SrLaPSe [R3m], neutral P vacancy (V_P), 28-atom host supercell | DFT-LDA (remark: doubtful: the k-mesh, or the interpolation on it, may be too coarse) | cell spin magnetic moment 0.450 μB
InGa2N2As [P3m1], neutral As-on-In antisite (site 1 of 2), 48-atom cell | DFT-LDA | maximum local spin moment 0.000 μB
YNiAl₄Ge₂(11-20) surface [R-3m], 4.1-Å-thick slab | r²SCAN | surface energy 1.30 J m⁻²
CaBi₂O₆ [P-31m], La substituting for Ca (La_Ca), 1/6 substitution | HSE | calculated max. energy gap near E_F 2.410 eV | calculated electronic gap between occupied and empty levels 0.000 eV
CrRhPt₁₄ [P4/mmm], neutral Pt vacancy (V_Pt) (site 1 of 5), 32-atom host supercell | GGA-PBEsol | density of states N(E) averaged over approximately E_F ± 0.4 eV 1.387 states/eV per atom | spin polarization near the Fermi level 13.25 % | maximum local spin moment 2.353 μB
SrPtIn [P-62m] | SevenNet-0 (machine-learned potential) | lowest optical-branch frequency at the BZ center (negative for an imaginary mode) 59.56 1/cm
Ca₂Rh₄NiB₄ [Fmmm], Co substituting for Rh (Co_Rh) (site 1 of 2), 1/12 substitution | HSE (remark: doubtful: the average over energy may be far from the value at the Fermi level itself, and can even change the other way) | density of states N(E) averaged over approximately E_F ± 0.4 eV 0.110 states/eV per atom
V₄Cr₃Ru [Pmmm] | AM05 (remark: doubtful: it includes the strain energy of another functional's geometry) | ΔE_f -0.19 eV atom⁻¹